Calculated properties

vacancy of Sn beside a vacancy of S in free-standing monolayer 1T-SnS2
functional: HSE06
remark: depends on the cell's size; not checked against measurements
formation energy when neutral (from α-Sn and α-S): 4.05 eV
E_form of the neutral defect, Sn-rich: 3.37 eV
E_form of the neutral defect, S-rich: 2.69 eV

an adatom of K on free-standing monolayer 1T-HfS2
functional: HSE06
remark: depends on the cell's size; not checked against measurements
neutral-state formation energy with body-centred cubic potassium as the reference phase: -1.61 eV

substitutional defect Hf_Se in an unsupported 2H-WSe2 sheet one monolayer thick
functional: HSE06
remark: a lower bound, as the guest's own compounds aren't counted; not checked against measurements
defect formation energy in the neutral charge state, W-rich limit, hcp Hf reference: 2.06 eV
defect formation energy in the neutral charge state, Se-rich limit, hcp Hf reference: 3.03 eV

Ag on Pd's site beside a vacancy of Se in free-standing monolayer PdSe2 (pentagonal)
functional: r2SCAN+rVV10
remark: a lower bound, as the guest's own compounds aren't counted; not checked against measurements
E^f(q = 0) at the Se-rich limit, Ag chemical potential set by bulk fcc Ag: 2.21 eV
E^f(q = 0) at the Pd-rich limit, Ag chemical potential set by bulk fcc Ag: 2.46 eV

intralayer S interstitial in freestanding monolayer 2H-MoS2 under 4% biaxial tensile strain
functional: r2SCAN+rVV10
remark: the same atoms are lower as another defect; not checked against measurements
E_form of the neutral defect relative to bulk α-S: 4.35 eV
E_form of the neutral defect, Mo-rich: 5.67 eV
E_form of the neutral defect, S-rich: 4.35 eV

Se_Ga in free-standing monolayer GaSe
functional: rev-vdW-DF2
remark: not checked against measurements
charge-neutral formation energy, solid Se and solid Ga references: 2.58 eV
E_form of the neutral defect, Ga-rich: 3.64 eV
E_form of the neutral defect, Se-rich: 1.52 eV

substitutional defect Mo_S in an unsupported 2H-WS2 sheet one monolayer thick
functional: r2SCAN+rVV10
remark: not checked against measurements
formation energy in the neutral charge state (chemical potentials from bcc Mo and α-S): 5.56 eV

substitutional defect Y_Te in an unsupported 2H-MoTe2 sheet one monolayer thick
functional: HSE06
remark: a lower bound, as the guest's own compounds aren't counted; not checked against measurements
defect formation energy in the neutral charge state, Mo-rich limit, hcp Y reference: 0.47 eV
defect formation energy in the neutral charge state, Te-rich limit, hcp Y reference: 0.97 eV

Ga_Ge in a puckered GeSe single layer without substrate
functional: HSE06
remark: a lower bound, as the guest's own compounds aren't counted; not checked against measurements
ΔHf(q = 0), Ge-rich, Ga referenced to its elemental solid: 0.04 eV
ΔHf(q = 0), Se-rich, Ga referenced to its elemental solid: -0.32 eV

free-standing hexagonal BN monolayer with one N atom replaced by W
functional: HSE06
remark: depends on the cell's size; not checked against measurements
formation energy when neutral (from bcc W and N2 gas): 11.36 eV

F_S in free-standing monolayer GaS
functional: r2SCAN+rVV10
remark: not checked against measurements
neutral formation energy from F2 gas and α-S: -0.67 eV

C_Te in free-standing monolayer GaTe
functional: HSE06
remark: a lower bound, as the guest's own compounds aren't counted; not checked against measurements
E_f(q=0) under Ga-rich conditions with graphite as the C reference: 3.28 eV
E_f(q=0) under Te-rich conditions with graphite as the C reference: 4.21 eV

Zn_Sn in free-standing monolayer SnO
functional: r2SCAN+rVV10
remark: not checked against measurements
formation energy when neutral (from hcp Zn and α-Sn): 0.33 eV

substitutional defect Ti_Zr in an unsupported 1T-ZrS2 sheet one monolayer thick
functional: rev-vdW-DF2
remark: not checked against measurements
formation energy when neutral (from hcp Ti and hcp Zr): 0.95 eV

isolated Sb adatom on an unsupported InSe monolayer
functional: HSE06
remark: lacks dispersion, which matters here; not checked against measurements
charge-neutral formation energy relative to the elemental solid of Sb: 2.45 eV

substitutional defect Hf_Se in an unsupported 1T-HfSe2 sheet one monolayer thick
functional: r2SCAN+rVV10
remark: depends on the cell's size; the same atoms are lower as another defect; not checked against measurements
formation energy when neutral (from hcp Hf and solid Se): 5.36 eV
E_form of the neutral defect, Hf-rich: 3.16 eV
E_form of the neutral defect, Se-rich: 9.76 eV